formula & case & functional & remark & result \\
\hline
SiF$_{4}$ adsorbed on the fluorinated m-HfO$_{2}$($\bar{1}$11) surface with a surface F density of 18.3 nm⁻² & coverage 0.76 per nm², intact & ωB97M-V//r2SCAN+rVV10 & not checked against measurements; the surface is metastable, as it has a lower form & adsorption energy, defined as E(adsorbate/surface) − E(surface) − E(free adsorbate) -0.46 eV \\
tricarbonyl(2,3-dimethylbutadiene)ruthenium adsorbed on hydroxylated monoclinic ZrO2(-111), with 4.5 bridging OH per nm² & coverage 0.75 per nm², intact & RPBE-D3//r2SCAN+rVV10 & not checked against measurements & adsorption energy, defined as E(adsorbate/surface) − E(surface) − E(free adsorbate) -0.87 eV \\
HfCl$_{4}$ on mono-Br-terminated Si(100)-(2×1), both dimer atoms carrying one Br each & coverage 0.85 per nm², intact & CCSD(T)-corrected RPA+rSE//r2SCAN+rVV10 & not checked against measurements & adsorption energy, defined as E(adsorbate/surface) − E(surface) − E(free adsorbate) -0.38 eV \\
atomic I adsorbed on Si-terminated C49-TiSi2(021) (axes a < c < b) & - & RPBE//rev-vdW-DF2 & the same calculation in rev-vdW-DF2 missed its lab check & energy of adsorption (negative = exothermic) -2.20 eV; formation energy ΔE$_{f}$ with respect to gaseous HI and H$_{2}$ -1.17 eV \\
SiCl$_{2}$ on an a-SiO$_{2}$ surface with an OH density of 4.1 nm⁻² & coverage 0.69 per nm², intact & r2SCAN+rVV10 & this method missed its lab check; one small patch, and a learned potential made the glass; the surface is metastable, as it has a lower form; at best metastable, as a reacted form is lower in r2SCAN+rVV10 & adsorption energy, defined as E(adsorbate/surface) − E(surface) − E(free adsorbate) -1.04 eV \\
atomic I adsorbed on Ni/Si-terminated NiSi(111) precovered with 1.9 (Cp) per nm² & 1.54 nm² cell & rev-vdW-DF2 & this method missed its lab check on clean surfaces & energy of adsorption (negative = exothermic) -2.96 eV \\
EtSH adsorbed on bare rutile TiO2(110) & coverage 0.87 per nm², intact & RPBE-D3//r2SCAN+rVV10 & not checked against measurements; depends on the slab's thickness & adsorption energy, defined as E(adsorbate/surface) − E(surface) − E(free adsorbate) -1.05 eV \\
iPrOH adsorbed on bare α-Al2O3(0001) & coverage 0.73 per nm², intact & rev-vdW-DF2//r2SCAN+rVV10 & - & adsorption energy, defined as E(adsorbate/surface) − E(surface) − E(free adsorbate) -1.64 eV \\
SiH$_{3}$Cl adsorbed on the Mo-precovered (19.4 nm⁻²), Si-terminated (112) surface of tetragonal MoSi$_{2}$ & 1.24 nm² cell & rev-vdW-DF2 & this method missed its lab check on clean surfaces; an adsorbed state may be short-lived; it may split as it lands & energy of adsorption (negative = exothermic) -0.92 eV \\
CH3NC(CH3)NCH2 adsorbed on Rh(111) & - & rev-vdW-DF2 & this method missed its lab check & energy of adsorption (negative = exothermic) -3.04 eV; formation energy E$_{f}$ with respect to gaseous CH$_{4}$, NH$_{3}$ and H$_{2}$ 3.10 eV \\
SiI3OC(CH3)(CHC(CH3)(O)) adsorbed on Co/Si-terminated CoSi(100) & - & optB88-vdW//rev-vdW-DF2 & the same calculation in rev-vdW-DF2 missed its lab check; a lower, chelated state may have been missed & energy of adsorption (negative = exothermic) -2.83 eV; E$_{form}$ relative to CH$_{4}$, H$_{2}$O, SiH$_{4}$, HI and H$_{2}$ gases -0.13 eV \\
SF$_{4}$ on β-Si$_{3}$N$_{4}$(0001) with surface coverages of 6.0 NH$_{2}$/nm² and 6.0 NH/nm² & coverage 0.67 per nm², intact & rev-vdW-DF2//r2SCAN+rVV10 & not checked against measurements & adsorption energy, defined as E(adsorbate/surface) − E(surface) − E(free adsorbate) -0.63 eV \\
N$_{2}$H$_{4}$ on (CH$_{3}$)$_{3}$CN-precovered Mo(110) (1.7 (CH$_{3}$)$_{3}$CN/nm²) & 1.75 nm² cell & RPBE//rev-vdW-DF2 & the same calculation in rev-vdW-DF2 missed its lab check on clean surfaces & energy of adsorption (negative = exothermic) -0.78 eV \\
MeOH adsorbed on Ge(100)-(2×1), with one Cl on each dimer atom & coverage 0.78 per nm², intact & HSE06-D3//r2SCAN+rVV10 & not checked against measurements & adsorption energy, defined as E(adsorbate/surface) − E(surface) − E(free adsorbate) -0.30 eV \\
CO adsorbed on bare Ir(111) & coverage 0.98 per nm², intact & RPA@PBEsol//r2SCAN+rVV10 & - & adsorption energy, defined as E(adsorbate/surface) − E(surface) − E(free adsorbate) -1.62 eV \\
H2 adsorbed on a free monolayer of MoS2, with one top S in 16 missing & coverage 0.72 per nm², intact & ωB97M-V//r2SCAN+rVV10 & not checked against measurements; at best metastable, as a reacted form is lower in r2SCAN+rVV10 & adsorption energy, defined as E(adsorbate/surface) − E(surface) − E(free adsorbate) -0.05 eV \\
Ta(NMe2)5 adsorbed on bare InP(110) & coverage 0.68 per nm², intact & rev-vdW-DF2//r2SCAN+rVV10 & the same calculation in r2SCAN+rVV10 missed its lab check & adsorption energy, defined as E(adsorbate/surface) − E(surface) − E(free adsorbate) -1.05 eV \\
WCl$_{6}$ adsorbed on a bare RuAl(110) slab & coverage 1.00 per nm², intact & vdW-DF2 & the same calculation in r2SCAN+rVV10 missed its lab check; at best metastable, as a reacted form is lower in r2SCAN+rVV10 & adsorption energy, defined as E(adsorbate/surface) − E(surface) − E(free adsorbate) -1.99 eV \\
SnMe4 adsorbed on bare Cu(111) & coverage 1.14 per nm², intact & rev-vdW-DF2 & the same calculation in r2SCAN+rVV10 missed its lab check & adsorption energy, defined as E(adsorbate/surface) − E(surface) − E(free adsorbate) -0.40 eV \\
HfCp(NMe2)3 adsorbed on Co(0001), with a full layer of H in fcc hollows & coverage 1.19 per nm², intact & vdW-DF2 & not checked against measurements & adsorption energy, defined as E(adsorbate/surface) − E(surface) − E(free adsorbate) -0.82 eV \\
CH$_{3}$ adsorbed on the Al-terminated (001) face of θ-CuAl$_{2}$ after oxygen preadsorption to 10.9 atoms per nm² & 1.46 nm² cell & optB88-vdW//rev-vdW-DF2 & the same calculation in rev-vdW-DF2 missed its lab check on clean surfaces; the surface itself rearranges; an adsorbed state may be short-lived; the layer has a lower arrangement that the search missed; may include a further rebuilding of the surface & energy of adsorption (negative = exothermic) -2.84 eV; change in adsorption energy relative to the clean surface (positive = weaker binding) -0.54 eV \\
Pt(MeCp)Me3 adsorbed on fluorinated β-Ga2O3(010), with 2.9 terminal F and 8.7 bridging F per nm² & coverage 0.73 per nm², intact & rev-vdW-DF2//r2SCAN+rVV10 & not checked against measurements; the surface is metastable, as it has a lower form; a bond of the surface opens & adsorption energy, defined as E(adsorbate/surface) − E(surface) − E(free adsorbate) -1.27 eV \\
GaEt3 adsorbed on hydroxylated bixbyite Y2O3(111), with 3.1 bridging OH per nm² & coverage 0.52 per nm², intact & RPBE-D3//r2SCAN+rVV10 & not checked against measurements & adsorption energy, defined as E(adsorbate/surface) − E(surface) − E(free adsorbate) -1.72 eV \\
OH/α-MoO$_{3}$(010) adsorption system, bare surface & coverage 0.77 per nm², intact & HSE06-D3//r2SCAN+rVV10 & not checked against measurements & adsorption energy, defined as E(adsorbate/surface) − E(surface) − E(free adsorbate) -0.17 eV \\
SiO(ads) on NiSi$_{2}$(111) with Si termination & - & r2SCAN+rVV10//rev-vdW-DF2 & the same calculation in rev-vdW-DF2 missed its lab check & energy of adsorption (negative = exothermic) -2.98 eV; formation energy E$_{f}$ with respect to gaseous H$_{2}$O, SiH$_{4}$ and H$_{2}$ -1.23 eV \\
Hf(NEt2)4 adsorbed on TiN(111), with a full layer of NH in the places of the next N & coverage 0.68 per nm², intact & r2SCAN+rVV10 & not checked against measurements; an idealized termination & adsorption energy, defined as E(adsorbate/surface) − E(surface) − E(free adsorbate) -1.09 eV \\
Ru(chd)(CO)3 adsorbed on Ru/Si-terminated CsCl-type RuSi(110) precovered with 12.9 Si per nm² & 1.7 nm² cell, chd: 1,3-cyclohexadiene & RPBE//rev-vdW-DF2 & the same calculation in rev-vdW-DF2 missed its lab check on clean surfaces & energy of adsorption (negative = exothermic) 0.49 eV; change in adsorption energy relative to the clean surface (positive = weaker binding) 0.13 eV \\
acetylacetone (enol) adsorbed on Si0.5Ge0.5(100)-(2×1), with one Cl on each dimer atom & coverage 0.82 per nm², intact & RPBE-D3//r2SCAN+rVV10 & not checked against measurements; one random arrangement of the alloy & adsorption energy, defined as E(adsorbate/surface) − E(surface) − E(free adsorbate) -0.36 eV \\
O$_{2}$ on Al/Ir-terminated IrAl(110) & - & r2SCAN+rVV10//rev-vdW-DF2 & the same calculation in rev-vdW-DF2 missed its lab check; some starts fell apart, so it may be short-lived & energy of adsorption (negative = exothermic) -1.20 eV; formation energy ΔE$_{f}$ with respect to gaseous H$_{2}$O and H$_{2}$ 3.77 eV \\
AlF adsorbed on Al-terminated Al3Ti(110) & - & optB88-vdW//rev-vdW-DF2 & the same calculation in rev-vdW-DF2 missed its lab check & energy of adsorption (negative = exothermic) -1.77 eV; E$_{form}$ (ref. Al(s), HF(g), H$_{2}$(g)) -1.92 eV \\
H$_{2}$O/TiO$_{2}$-terminated tetragonal SrTiO$_{3}$(001) (clean) & coverage 0.83 per nm², intact & RPBE-D3//r2SCAN+rVV10 & the real surface's reconstruction is left out & adsorption energy, defined as E(adsorbate/surface) − E(surface) − E(free adsorbate) -0.75 eV \\
In(CH3)3/GaAs(110) (clean surface) & coverage 0.74 per nm², intact & rev-vdW-DF2//r2SCAN+rVV10 & the same calculation in r2SCAN+rVV10 missed its lab check; partly dissociated, with a bond stretched by over 18%; at best metastable, as a reacted form is lower in r2SCAN+rVV10 & adsorption energy, defined as E(adsorbate/surface) − E(surface) − E(free adsorbate) -1.20 eV \\